When monoclinic CsZnCrTe₃ (#11) is calculated with r²SCAN+rVV10, the saturation magnetisation μ_0M_s is 0.18 T.
When cubic Ba₃SrAs₃ (#198) is calculated with r²SCAN+rVV10, the saturation magnetisation μ_0M_s is 0.010 T and the spin polarization ratio at the Fermi level is -10 %.
We ran r2SCAN on cubic LiSr₂RhO₆ (#225) and found that its saturation magnetisation μ_0M_s is 0.39 T and its spin polarization ratio at the Fermi level is -94 %.
We ran r2SCAN on BaCa2Al (P4mm) and found that its saturation magnetisation μ_0M_s is 0.021 T and its spin polarization ratio at the Fermi level is 13 %.
We ran r2SCAN on rhombohedral Zr₄C₂Se (#166) and found that its saturation magnetisation μ_0M_s is 0.030 T and its spin polarization ratio at the Fermi level is 73 %.
When tetragonal La₂Ni₃RhGe₄ (#115) is calculated with r2SCAN, the saturation magnetisation μ_0M_s is 0.043 T and the spin polarization ratio at the Fermi level is 12 %.
When orthorhombic Ag₂PaF₈ (#42) is calculated with r2SCAN, the saturation magnetisation μ_0M_s is 0.070 T and the spin polarization ratio at the Fermi level is -100 %.
When triclinic C₄H₂₀Cl₄CoN₂O₄ (#2) is calculated with r²SCAN+U+rVV10, the saturation magnetisation μ_0M_s is 0.10 T.
We ran r²SCAN+rVV10 on monoclinic Ba₂NpSnS₆ (#14) and found that its saturation magnetisation μ_0M_s is 0.13 T.
When cubic Ni₂FeS₄ (#227) is calculated with r2SCAN, the saturation magnetisation μ_0M_s is 0.19 T and the spin polarization ratio at the Fermi level is -58 %.
We ran r2SCAN on orthorhombic Li₂PdRhF₈ (#65) and found that its saturation magnetisation μ_0M_s is 0.086 T.
When cubic AgMn₇O₁₂ (#204) is calculated with r²SCAN+U, the saturation magnetisation μ_0M_s is 1.53 T and the spin polarization ratio at the Fermi level is 100 %.
When triclinic Rb₂MoBrCl₆ (#1) is calculated with r²SCAN+U+rVV10, the saturation magnetisation μ_0M_s is 0.037 T.
When trigonal KBaZnF₆ (#149) is calculated with r2SCAN, the saturation magnetisation μ_0M_s is 0.073 T and the spin polarization ratio at the Fermi level is -100 %.
We ran r²SCAN+rVV10 on monoclinic Cs₃Rb₂US₆ (#12) and found that its saturation magnetisation μ_0M_s is 0.028 T and its spin polarization ratio at the Fermi level is -99 %.
When trigonal NiRh₂O₆ (#162) is calculated with r²SCAN+U, the saturation magnetisation μ_0M_s is 0.25 T and the spin polarization ratio at the Fermi level is -100 %.
We ran r²SCAN+U+rVV10 on monoclinic TlMgTiCl₆ (#9) and found that its saturation magnetisation μ_0M_s is 0.047 T.
When orthorhombic Y₅GaBi₂ (#62) is calculated with r²SCAN+rVV10, the saturation magnetisation μ_0M_s is 0.098 T and the spin polarization ratio at the Fermi level is 41 %.
We ran r2SCAN on Ba3CrS5 (P63/mcm) and found that its saturation magnetisation μ_0M_s is 0.013 T and its spin polarization ratio at the Fermi level is 3 %.
When rhombohedral Sr₄NiRe₂O₁₂ (#166) is calculated with r²SCAN+U, the saturation magnetisation μ_0M_s is 0.099 T.
When orthorhombic Ba₂MgAlSi₂ (#72) is calculated with r2SCAN, the saturation magnetisation μ_0M_s is 0.048 T and the spin polarization ratio at the Fermi level is 70 %.
When monoclinic CrTaSe₅ (#11) is calculated with r²SCAN+rVV10, the saturation magnetisation μ_0M_s is 0.22 T and the spin polarization ratio at the Fermi level is 34 %.
We ran r2SCAN on hexagonal La₆AuSn₂ (#189) and found that its saturation magnetisation μ_0M_s is 0.12 T and its spin polarization ratio at the Fermi level is 80 %.
We ran r2SCAN on Sc5NiIn4 (P4/mmm) and found that its saturation magnetisation μ_0M_s is 0.026 T and its spin polarization ratio at the Fermi level is 11 %.
When tetragonal Fe₅Rh₂Pt (#139) is calculated with r2SCAN, the saturation magnetisation μ_0M_s is 2.00 T and the spin polarization ratio at the Fermi level is -63 %.
We ran r2SCAN on monoclinic V₆W₃Mo (#11) and found that its saturation magnetisation μ_0M_s is 0.11 T and its spin polarization ratio at the Fermi level is -24 %.
When trigonal Li₂PuF₆ (#162) is calculated with r²SCAN+U, the saturation magnetisation μ_0M_s is 0.44 T.
When tetragonal La₂Ni₃IrAs₄ (#115) is calculated with r2SCAN, the saturation magnetisation μ_0M_s is 0.083 T and the spin polarization ratio at the Fermi level is 18 %.
We ran r2SCAN on rhombohedral FrAmO₂(NO₃)₃ (#167) and found that its saturation magnetisation μ_0M_s is 0.13 T.
We ran r2SCAN on tetragonal Ti₄VFe₅ (#123) and found that its saturation magnetisation μ_0M_s is 0.24 T and its spin polarization ratio at the Fermi level is 3 %.
We ran r²SCAN+rVV10 on monoclinic Ac₅Pu₂S₁₂ (#12) and found that its saturation magnetisation μ_0M_s is 0.021 T.
When PaVCo2H6 (R-3m) is calculated with r2SCAN, the saturation magnetisation μ_0M_s is 0.59 T and the spin polarization ratio at the Fermi level is 70 %.